Simulation summary

Crystal	Symmetry	Functional	Enthalpy of formation [eV/atom]
ordered Ge1.5SnSi0.5N4	Pm	PET-OMat-S+D3(BJ) (machine-learned potential)	-0.18
Li4As3PSe8	Cm	PET-OMat-S (machine-learned potential)	-0.54